When Pd4PtBi (C2/m) is calculated with r2SCAN meta-GGA, the platinum electric field gradient (V_zz) is 16.6 ×10²¹ V/m² and the asymmetry parameter of the electric field gradient at Pt is 0.03.